Simulation summary

Fe_i in inverse spinel Zn2SnO4 (Imma, No. 74) was studied in DFT (r2SCAN), where its change in total magnetic moment of the cell on adding one Fe atom equals 3.97 μB.